{"formula": "SrPbGeSe4", "sg": "Ama2", "xc": "LAK", "remark": "doubtful: it includes the strain energy of another functional's geometry", "ΔH_mix relative to Sr2GeSe4 (Ama2) and Pb2GeSe4 (Ama2) [meV/atom]": -15.66}